PBE+SOC run on La2AlAs3 (space group P-6m2, no. 187), keeping the Y2AlAs3 lattice finished: density of states within about 0.2 eV of the Fermi energy = 0.596 states/eV per atom
DFT-LDA run on ZrMoN2 (space group P-3m1, no. 164), at 2.5 gigapascals (remark: doubtful) finished: density of states within about 0.2 eV of the Fermi energy = 0.309 states/eV per atom
rigid-ion Morse (force field) run on Ba2CaTi3O9 (space group P4/mmm, no. 123) finished: arithmetic mean of the Voigt and Reuss shear moduli = 89.44 GPa, Young's modulus (Voigt–Reuss–Hill average) = 227.5 GPa, C11 = 240.1 GPa, C12 = 135.5 GPa, C13 = 127.0 GPa, C33 = 237.2 GPa
GFN1-xTB (tight binding) run on SnGeSi14 (space group P-42m, no. 111) finished: volume per atom = 22.6 Å³ per atom
rigid-ion Morse (force field) run on Ge2SnSiO8 (space group Pm, no. 6), (001) plane strained biaxially by +1%, remaining dimensions unchanged finished: E(ε) − E(0) = 3.723 meV/atom, ⟨σ∥⟩ (tension positive) = 6.004 GPa
HSE06@PBE run on HfZrGe2O8 (space group P422, no. 89) finished: computed band gap = 5.80 eV
GGA-PBEsol run on anatase TiO2 (space group I41/amd, no. 141), +1% strain applied along the [110] axis finished: E(ε) − E(0) = 0.586 meV/atom, uniaxial stress (tension positive) = 1.666 GPa
MACE-MPA-0 (machine-learned potential) run on TaNb2MoC3 (space group R3m, no. 160) finished: lowest zone-center optical phonon frequency (negative if imaginary) = 80.01 cm^-1
DFT-LDA run on CaSnCl4 (space group P4/nmm), on the lattice of CaGeCl4 finished: computed direct band gap = 2.723 eV
MACE-MPA-0+D3(BJ) (machine-learned potential) run on ScSi2NbO8 (space group I-4m2, no. 119) finished: bulk modulus B0 = 210 GPa
HSE06@PBE run on α-quartz BeF2 (space group P3121), +1.5% shear strain between [11-20] and [0001] finished: computed band gap = 10.42 eV
MACE-MPA-0 (machine-learned potential) run on NiFe (space group R-3m, no. 166) finished: ΔE relative to P4mm = 49.83 meV/atom
PBE+U run on Cu2CoCrO4 (space group C2/m, no. 12) finished: formation enthalpy = -1.30 eV/atom
GGA-PBEsol run on weberite-type Y3TaO7 (space group C2221, no. 20), -1% strain applied along the [010] axis finished: maximum first-shell Ta–neighbour separation r_max = 2.019 Å, mean strain normal to the load axis = 0.273 %
MACE-MPA-0 (machine-learned potential) run on WAl2B2 (space group Imm2) finished: volume per atom = 12.4 Å³ per atom
GW (G0W0 from PBE) run on MgCdZnO3 (space group P3m1), -3% biaxial strain in the (0001) plane finished: computed direct band gap = 2.433 eV
PET-OMat-S (machine-learned potential) run on Ti2NbVO8 (space group Immm, no. 71) finished: bulk modulus B0 = 199 GPa
DFT-LDA run on TaNbCo3Cu3 (space group P-6m2, no. 187) finished: density of states within about 0.2 eV of the Fermi energy = 0.830 states/eV per atom
GGA-PBE run on TaNb2 (space group Fmmm, no. 69), ε_biax = -0.8% in the (001) plane finished: volume per atom = 18.1 Å³ per atom
rigid-ion Morse (force field) run on GeSiO4 (space group C2), -3% uniaxial strain along [001] finished: volume per atom = 16.9 Å³ per atom
r²SCAN run on ZrTa3Si2 (space group Pmc21), +1.5% biaxial strain in the (001) plane finished: density of states within about 0.4 eV of the Fermi energy = 0.548 states/eV per atom
GGA-PBEsol run on PbCd2S3 (space group Cc), -2.4% uniaxial strain along [010] finished: volume per atom = 27.2 Å³ per atom
GGA-PBE run on NiLiSe2S2 (space group P2/m) finished: computed band gap = 0.00 eV
GGA-PBEsol run on AlNiCu (space group I4mm, no. 107) finished: density of states within about 0.2 eV of the Fermi energy = 0.436 states/eV per atom, avg. Fermi velocity vF = 6.734 10⁵ m/s, Drude plasma energy ħω_p averaged over directions = 6.915 eV, basal-plane Drude plasma energy ħω_p = 6.895 eV, Drude ħω_p (c-axis component) = 6.955 eV, direction-averaged ρλ = 7.353 10⁻¹⁶ Ω m²